formula	space group	case	theory	remark	γ_surf [J/m2]
Pd₈AgZn₂	No. 71	(0 1 0) slab, slab thickness = 10.3 Å	HSE06	doubtful: it includes the strain energy of another functional's geometry	1.4